DFT results

Ag7Zr6F31 (space group R-3), +0.5% uniaxial strain along [11-20] | r²SCAN | effective mass of electrons: 0.75 m0
Sr$_{4}$SnGeO$_{8}$ (space group Cmmm) | r²SCAN | effective mass of electrons: 0.38 m0
Sr$_{3}$Sc$_{2}$O$_{6}$ (space group I4/mmm), under +2.25% shear between [100] and [001] | r2SCAN+rVV10 | effective mass of electrons: 1.30 m0
W2MoSe6 (space group P-6m2), at 1.5 GPa | r2SCAN+D3(BJ) | effective mass of electrons: 0.55 m0
K$_{4}$Au$_{2}$PBi (space group Amm2), +2% uniaxial strain parallel to [100] | LAK | effective mass of electrons: 0.46 m0
KLaSn$_{2}$O$_{6}$ (space group P4/mmm), +2.4% strain along the [100] axis, no transverse cell relaxation | vdW-DF-cx | effective mass of electrons: 0.15 m0
LaCuSeSO$_{8}$ (space group P3m1) | GGA-PBEsol | effective mass of electrons: 0.57 m0
ordered Bi$_{2}$S$_{1.5}$Te$_{1.5}$ (space group Cm), under biaxial strain of -3% in the (0001) plane | r2SCAN+D3(BJ) | effective mass of electrons: 0.26 m0
Pb2Sc2O5 (space group P4/mmm), on the lattice of Ba2Sc2O5 | mBEEF | effective mass of electrons: 0.30 m0
GaAl$_{2}$Sb$_{3}$ (space group P3m1) | GGA-PBEsol | effective mass of electrons: 0.05 m0
3R-WS$_{2}$ (space group R3m), under +4.5% shear between [1$\bar{1}$00] and [11$\bar{2}$0] | HSE06+D3 (remark: doubtful) | effective mass of electrons: 0.54 m0
Cs2H2Te (space group C2/c), +2% biaxial strain in the (010) plane, other dimensions held | MS-PBEl | effective mass of electrons: 0.70 m0
MgAg$_{2}$SiTe$_{3}$S (space group P1) | GGA-PBEsol | effective mass of electrons: 0.13 m0
C$_{14}$H$_{14}$N$_{4}$O$_{4}$ (space group P$\bar{1}$), 4 GPa | HSE06+D3(BJ) (remark: doubtful) | effective mass of electrons: 1.90 m0
ScHfNO$_{2}$ (space group I2$_{1}$2$_{1}$2$_{1}$), (001) plane strained biaxially by +2%, remaining dimensions unchanged | LDA | effective mass of electrons: 0.63 m0
NaCl3 (space group R-3m), +1% uniaxial strain along [1-100] | HSE06 | effective mass of electrons: 0.75 m0
HfTi2SnS8 (space group P3m1) | SCAN+rVV10 | effective mass of electrons: 1.03 m0
HfSSe (space group C2/m) | rev-vdW-DF2 | effective mass of electrons: 0.49 m0
GeCl$_{4}$ (space group I$\bar{4}$2m), 6 GPa | TASK | effective mass of electrons: 1.01 m0
MgS (space group P3m1) | GGA-PBEsol | effective mass of electrons: 0.25 m0
4H-SiC (space group P63mc), +1.2% shear strain between [1-100] and [0001] | GGA-PBEsol (remark: doubtful) | effective mass of electrons: 0.35 m0; vs measured: unstrained SiC (4H, P63mc): electron mass = 0.36 m_e (300 K)
Ge2H2Cl4 (space group P21/c) | EV93 | effective mass of electrons: 3.08 m0
C$_{2}$H$_{18}$CdN$_{2}$O$_{12}$S$_{2}$ (space group P$\bar{1}$), 1.5 GPa | LDA | effective mass of electrons: 1.06 m0
NaLiB$_{2}$C$_{2}$ (space group P$\bar{6}$m2), +1% uniaxial strain parallel to [0001] | GGA-PBEsol (remark: doubtful) | effective mass of electrons: 1.11 m0
LiNbO3-type ZnGeO$_{3}$ (space group R3c) | PBEsol+SOC | effective mass of electrons: 0.22 m0
Sr$_{2}$Bi$_{2}$O$_{2}$S$_{3}$ (space group C2/m) | GGA-PBEsol | effective mass of electrons: 0.40 m0
Pb2SBr2 (space group R-3m) | BEEF-vdW | effective mass of electrons: 0.35 m0
C$_{10}$H$_{6}$Ga$_{2}$F$_{4}$N$_{4}$ (space group C2/m) | HSE06+D3 | effective mass of electrons: 2.90 m0
orthorhombic BeSiN$_{2}$ | rSCAN | effective mass of electrons: 0.47 m0
NaBiTi$_{2}$O$_{6}$ (space group R3), (0001) plane strained biaxially by +2.4%, remaining dimensions unchanged | GGA-PBEsol | effective mass of electrons: 0.86 m0
CsNa2Au3Sb2 (space group R-3m) | r²SCAN | effective mass of electrons: 0.20 m0
BaCaCdP2 (space group Cmc21), on the lattice of BaCaZnP2 | PBEsol+D3 | effective mass of electrons: 0.35 m0